Simulation summary

Compound & Symmetry & System & Theory & Remark & Net moment [μB/atom] \\
\hline
NiZnAl & P4$_{2}$/mmc, no. 131 & on the lattice of NiZnGa & r2SCAN meta-GGA & - & 0.00 \\
Gd$_{3}$ScO & Pm$\bar{3}$m, no. 221 & -2.4% biaxial strain in the (001) plane & HSE06 hybrid DFT & not the ground state & 4.94 \\
HfIrCoIn & Imm2, no. 44 & - & r2SCAN meta-GGA & - & 0.26 \\
MoAu$_{5}$ & C2/m, no. 12 & - & DFT (PBEsol) & - & 0.12 \\
TiMnIrNi & Pmmm, no. 47 & - & r2SCAN-L & not the ground state & 0.92 \\
L10 MnPd & P4/mmm & +1% uniaxial strain along [001] & r2SCAN meta-GGA & - & 0.00 \\
PtIrCu$_{2}$ & Fm$\bar{3}$m, no. 225 & on the lattice of PtAgCu2 & DFT (PBEsol) & - & 0.19 \\
paramontroseite vanadium(IV) oxide & - & +5.4% shear strain between [001] and [100] & r2SCAN meta-GGA & - & 0.33 \\